{"formula": "Cd4SeS3", "sg": "Pmn21", "case": "interstitial S", "xc": "r2SCAN+rVV10 with HSE06 band edges", "number of unpaired electrons in the +2 charge state": 0.00, "number of unpaired electrons in the +1 charge state": 1, "number of unpaired electrons in the 0 charge state": 0.00}